First-principles data

Calculations on ZrRhIrGa in I-4m2 with DFT (r2SCAN) yield a free-carrier plasma energy without interband screening of 5.12 eV, a lowest of the three principal unscreened plasma energies of 2.06 eV, a lowest plasmon frequency of 15.47 eV, a percentage of solar radiation absorbed by an opaque slab of 44 %, a visible light transmission (VLT) through a 10 nm film of 19 % and a bandwidth of hyperbolic dispersion of 1.26 eV. Calculations on HfNiP in Pnma with DFT (r2SCAN) yield a free-carrier plasma energy without interband screening of 2.76 eV, a lowest of the three principal unscreened plasma energies of 2.35 eV, a lowest plasmon frequency of 20.76 eV, a percentage of solar radiation absorbed by an opaque slab of 50 %, a visible light transmission (VLT) through a 10 nm film of 24 % and a bandwidth of hyperbolic dispersion of 0.00 eV. With DFT (r2SCAN), we obtain for V2Au3 in P4/nmm a free-carrier plasma energy without interband screening of 2.64 eV, a lowest of the three principal unscreened plasma energies of 0.55 eV, a lowest plasmon frequency of 11.24 eV, a percentage of solar radiation absorbed by an opaque slab of 48 %, a visible light transmission (VLT) through a 10 nm film of 22 % and a bandwidth of hyperbolic dispersion of 0.00 eV. Calculations on Y3Mg3Pt2Ag in P-62m with DFT (r2SCAN) yield a free-carrier plasma energy without interband screening of 3.75 eV, a lowest of the three principal unscreened plasma energies of 2.97 eV, a lowest plasmon frequency of 12.15 eV, a −ε1/ε2 at 633 nm of 0.27, a percentage of solar radiation absorbed by an opaque slab of 35 % and a visible light transmission (VLT) through a 10 nm film of 27 %. Calculations on ScPdZn4 in F-43m with DFT (r2SCAN) yield a free-carrier plasma energy without interband screening of 3.22 eV, a lowest plasmon frequency of 12.53 eV, a −ε1/ε2 at 633 nm of 0.38, a percentage of solar radiation absorbed by an opaque slab of 43 %, a visible light transmission (VLT) through a 10 nm film of 27 % and an average imaginary part of the interband relative permittivity (800–2500 nm) of 24. Calculations on La6ZnIn5 in Cmmm with DFT (r2SCAN) yield a free-carrier plasma energy without interband screening of 2.81 eV, a lowest of the three principal unscreened plasma energies of 2.69 eV, a lowest plasmon frequency of 11.49 eV, a −ε1/ε2 at 633 nm of 0.07, a percentage of solar radiation absorbed by an opaque slab of 40 % and a visible light transmission (VLT) through a 10 nm film of 20 %. Calculations on ZrTaPt4 in C2/m with DFT (r2SCAN) yield a free-carrier plasma energy without interband screening of 4.60 eV, a lowest of the three principal unscreened plasma energies of 4.01 eV, a lowest plasmon frequency of 12.05 eV, a percentage of solar radiation absorbed by an opaque slab of 52 %, a visible light transmission (VLT) through a 10 nm film of 26 % and a bandwidth of hyperbolic dispersion of 0.00 eV. With DFT (r2SCAN), we obtain for SrPdAl3 in I4mm a free-carrier plasma energy without interband screening of 5.54 eV, a lowest plasmon frequency of 12.46 eV, a −ε1/ε2 at 633 nm of 0.85, a percentage of solar radiation absorbed by an opaque slab of 33 %, a visible light transmission (VLT) through a 10 nm film of 34 % and a bandwidth of hyperbolic dispersion of 0.00 eV. With DFT (r2SCAN), we obtain for Mg2Pd3Au3 in Pmmm a free-carrier plasma energy without interband screening of 5.35 eV, a lowest of the three principal unscreened plasma energies of 4.82 eV, a −ε1/ε2 at 633 nm of 0.49, a percentage of solar radiation absorbed by an opaque slab of 36 %, a visible light transmission (VLT) through a 10 nm film of 24 % and a bandwidth of hyperbolic dispersion of 0.00 eV. With DFT (r2SCAN), we obtain for AgGa3Al6 in Cmc2_1 a free-carrier plasma energy without interband screening of 5.49 eV, a lowest of the three principal unscreened plasma energies of 5.10 eV, a lowest plasmon frequency of 14.17 eV, a −ε1/ε2 at 633 nm of 1.5, a percentage of solar radiation absorbed by an opaque slab of 14 % and a visible light transmission (VLT) through a 10 nm film of 10 %. Calculations on Sc4Pt3 in R-3m with DFT (r2SCAN) yield a free-carrier plasma energy without interband screening of 2.99 eV, a lowest of the three principal unscreened plasma energies of 2.90 eV, a lowest plasmon frequency of 12.04 eV, a −ε1/ε2 at 633 nm of 0.44, a percentage of solar radiation absorbed by an opaque slab of 45 % and a visible light transmission (VLT) through a 10 nm film of 40 %. Calculations on La2Pd5Pt5 in Pmmm with DFT (r2SCAN) yield a free-carrier plasma energy without interband screening of 4.38 eV, a lowest of the three principal unscreened plasma energies of 3.68 eV, a lowest plasmon frequency of 22.22 eV, a −ε1/ε2 at 633 nm of 0.26, a percentage of solar radiation absorbed by an opaque slab of 37 % and a visible light transmission (VLT) through a 10 nm film of 20 %. With r²SCAN+rVV10, we obtain for Ba2Pd4Bi3As in P-4m2 a free-carrier plasma energy without interband screening of 3.89 eV, a lowest of the three principal unscreened plasma energies of 1.40 eV, a lowest plasmon frequency of 10.79 eV, a −ε1/ε2 at 633 nm of 0.56, a percentage of solar radiation absorbed by an opaque slab of 43 % and a visible light transmission (VLT) through a 10 nm film of 54 %. With DFT (r2SCAN), we obtain for La3InO3 in C2/m a free-carrier plasma energy without interband screening of 2.02 eV, a lowest of the three principal unscreened plasma energies of 0.33 eV, a lowest plasmon frequency of 13.12 eV, a percentage of solar radiation absorbed by an opaque slab of 62 %, a visible light transmission (VLT) through a 10 nm film of 49 % and a bandwidth of hyperbolic dispersion of 0.80 eV. With DFT (r2SCAN), we obtain for Pd4Pt5Ag2 in C2/m a free-carrier plasma energy without interband screening of 4.35 eV, a lowest of the three principal unscreened plasma energies of 2.99 eV, a −ε1/ε2 at 633 nm of 0.79, a percentage of solar radiation absorbed by an opaque slab of 26 %, a visible light transmission (VLT) through a 10 nm film of 21 % and a bandwidth of hyperbolic dispersion of 0.00 eV. With DFT (r2SCAN), we obtain for ScIr2Zn in P4/mmm a free-carrier plasma energy without interband screening of 5.23 eV, a lowest of the three principal unscreened plasma energies of 4.33 eV, a lowest plasmon frequency of 13.26 eV, a −ε1/ε2 at 633 nm of 0.40, a percentage of solar radiation absorbed by an opaque slab of 38 % and a visible light transmission (VLT) through a 10 nm film of 27 %. Calculations on NiCuSn2 in P21/m with DFT (r2SCAN) yield a free-carrier plasma energy without interband screening of 6.09 eV, a lowest of the three principal unscreened plasma energies of 5.10 eV, a lowest plasmon frequency of 14.99 eV, a −ε1/ε2 at 633 nm of 0.37, a percentage of solar radiation absorbed by an opaque slab of 30 % and a visible light transmission (VLT) through a 10 nm film of 18 %. With DFT (r2SCAN), we obtain for YMn4Ga4Al4 in I4/mmm a free-carrier plasma energy without interband screening of 3.71 eV, a lowest plasmon frequency of 16.08 eV, a percentage of solar radiation absorbed by an opaque slab of 43 %, a visible light transmission (VLT) through a 10 nm film of 28 %, a bandwidth of hyperbolic dispersion of 0.00 eV and an average imaginary part of the interband relative permittivity (800–2500 nm) of 38. Calculations on Mg2NiPd in Fm-3m with DFT (r2SCAN) yield a free-carrier plasma energy without interband screening of 6.62 eV, a lowest plasmon frequency of 13.62 eV, a −ε1/ε2 at 633 nm of 0.58, a percentage of solar radiation absorbed by an opaque slab of 30 %, a visible light transmission (VLT) through a 10 nm film of 33 % and an average imaginary part of the interband relative permittivity (800–2500 nm) of 19. With DFT (r2SCAN), we obtain for Au3Sn2 in P-3m1 a free-carrier plasma energy without interband screening of 6.86 eV, a lowest of the three principal unscreened plasma energies of 6.70 eV, a lowest plasmon frequency of 10.78 eV, a −ε1/ε2 at 633 nm of 0.79, a percentage of solar radiation absorbed by an opaque slab of 24 % and a visible light transmission (VLT) through a 10 nm film of 17 %. With DFT (r2SCAN), we obtain for Ca2AuSn in P4/mmm a free-carrier plasma energy without interband screening of 5.73 eV, a lowest of the three principal unscreened plasma energies of 3.49 eV, a lowest plasmon frequency of 11.81 eV, a −ε1/ε2 at 633 nm of 0.46, a percentage of solar radiation absorbed by an opaque slab of 33 % and a visible light transmission (VLT) through a 10 nm film of 37 %. With DFT (r2SCAN), we obtain for LaTc4Ge2 in Cmmm a free-carrier plasma energy without interband screening of 2.97 eV, a lowest of the three principal unscreened plasma energies of 1.37 eV, a lowest plasmon frequency of 15.05 eV, a percentage of solar radiation absorbed by an opaque slab of 46 %, a visible light transmission (VLT) through a 10 nm film of 15 % and a bandwidth of hyperbolic dispersion of 0.00 eV. Calculations on La3Ag2Al7 in R-3m with DFT (r2SCAN) yield a free-carrier plasma energy without interband screening of 3.38 eV, a lowest of the three principal unscreened plasma energies of 2.88 eV, a lowest plasmon frequency of 12.80 eV, a −ε1/ε2 at 633 nm of 0.09, a percentage of solar radiation absorbed by an opaque slab of 39 % and a visible light transmission (VLT) through a 10 nm film of 15 %. Calculations on AgZnGa5 in C2/c with DFT (r2SCAN) yield a free-carrier plasma energy without interband screening of 6.12 eV, a lowest of the three principal unscreened plasma energies of 5.95 eV, a lowest plasmon frequency of 13.07 eV, a −ε1/ε2 at 633 nm of 1.3, a percentage of solar radiation absorbed by an opaque slab of 16 % and a visible light transmission (VLT) through a 10 nm film of 10 %. With DFT (r2SCAN), we obtain for MnSbS2 in R-3m a free-carrier plasma energy without interband screening of 5.16 eV, a lowest of the three principal unscreened plasma energies of 3.88 eV, a lowest plasmon frequency of 19.39 eV, a −ε1/ε2 at 633 nm of 0.20, a percentage of solar radiation absorbed by an opaque slab of 41 % and a visible light transmission (VLT) through a 10 nm film of 39 %. Calculations on Sc6Ni2Pd in Immm with DFT (r2SCAN) yield a free-carrier plasma energy without interband screening of 1.96 eV, a lowest of the three principal unscreened plasma energies of 1.61 eV, a lowest plasmon frequency of 12.93 eV, a −ε1/ε2 at 633 nm of 0.07, a percentage of solar radiation absorbed by an opaque slab of 43 % and a visible light transmission (VLT) through a 10 nm film of 27 %. With DFT (r2SCAN), we obtain for GdNi2As2 in I4/mmm a free-carrier plasma energy without interband screening of 4.01 eV, a lowest of the three principal unscreened plasma energies of 3.82 eV, a lowest plasmon frequency of 17.57 eV, a −ε1/ε2 at 633 nm of 0.06, a percentage of solar radiation absorbed by an opaque slab of 45 % and a visible light transmission (VLT) through a 10 nm film of 33 %. With DFT (r2SCAN), we obtain for Zr3Ni2AuZn3 in P-62m a free-carrier plasma energy without interband screening of 3.49 eV, a lowest of the three principal unscreened plasma energies of 2.47 eV, a lowest plasmon frequency of 14.03 eV, a percentage of solar radiation absorbed by an opaque slab of 42 %, a visible light transmission (VLT) through a 10 nm film of 16 % and a bandwidth of hyperbolic dispersion of 0.00 eV. With DFT (r2SCAN), we obtain for NbRuRhAu in Pmmm a free-carrier plasma energy without interband screening of 4.50 eV, a lowest of the three principal unscreened plasma energies of 3.89 eV, a lowest plasmon frequency of 12.98 eV, a percentage of solar radiation absorbed by an opaque slab of 35 %, a visible light transmission (VLT) through a 10 nm film of 9 % and a bandwidth of hyperbolic dispersion of 0.00 eV. With DFT (r2SCAN), we obtain for YPd2Au5 in Pbam a free-carrier plasma energy without interband screening of 4.15 eV, a lowest of the three principal unscreened plasma energies of 3.51 eV, a −ε1/ε2 at 633 nm of 0.27, a percentage of solar radiation absorbed by an opaque slab of 39 %, a visible light transmission (VLT) through a 10 nm film of 28 % and a bandwidth of hyperbolic dispersion of 0.00 eV. Calculations on LaMgAu4Ga2 in R-3m with DFT (r2SCAN) yield a free-carrier plasma energy without interband screening of 5.32 eV, a lowest of the three principal unscreened plasma energies of 3.56 eV, a lowest plasmon frequency of 12.01 eV, a −ε1/ε2 at 633 nm of 0.63, a percentage of solar radiation absorbed by an opaque slab of 30 % and a visible light transmission (VLT) through a 10 nm film of 27 %. Calculations on Au2ZnAl in Cm with DFT (r2SCAN) yield a free-carrier plasma energy without interband screening of 7.21 eV, a lowest of the three principal unscreened plasma energies of 5.74 eV, a −ε1/ε2 at 633 nm of 1.1, a percentage of solar radiation absorbed by an opaque slab of 27 %, a visible light transmission (VLT) through a 10 nm film of 24 % and a bandwidth of hyperbolic dispersion of 0.00 eV.